Calculations on the reactant-side complex (gas-phase silylation, NiCl2 + SiH4 → Ni(SiH3)Cl + HCl) (multiplicity = 3) with ωB97X-D3(BJ) yield a Ni–Cl distance (bond broken in the reaction) of 2.11 angstrom, a Mayer bond order of the Ni–Cl bond broken in the reaction of 1.04, a H–Si distance (bond broken in the reaction) of 1.53 angstrom, a Mayer bond order of the H–Si bond broken in the reaction of 0.68, a distance between the Ni and Si atoms that become bonded in the reaction of 2.74 angstrom and a Mayer bond order of the Ni–Si bond formed in the reaction of 0.24.
Calculations on the gas-phase protolysis Ni(tmeda)Cl2 + CH3OH → Ni(tmeda)(CH3O)Cl + HCl (tmeda: tetramethylethylenediamine) with ωB97X-D3(BJ) yield a Ni–Cl interatomic distance for the bond that reacts in the first reactant of 2.21 angstrom, a MBO of the reacting Ni–Cl bond in reactant 1 of 0.83, an atomic charge of Ni in the first reactant from Hirshfeld population analysis of 0.28 e, a separation between the H and O atoms of the second reactant's reacting bond of 0.96 angstrom and a Mayer bond order (MBO) of the reactive H–O bond in the second reactant of 0.98.
Calculations on the gas-phase protolysis Ni(CH2CHCH2)Cp + HCl → NiCpCl + CH3CHCH2 with ωB97X-D3(BJ) yield a d(Ni–Cl) of the new bond in the first product of 2.10 angstrom, a first-product Mayer bond order for the newly created Ni–Cl bond of 1.02, a net atomic charge of Ni in the first product by Hirshfeld partitioning of 0.26 e, a length of the newly formed H–C bond in the second product of 1.10 angstrom and a H–C Mayer bond order in the second product (new bond) of 0.96.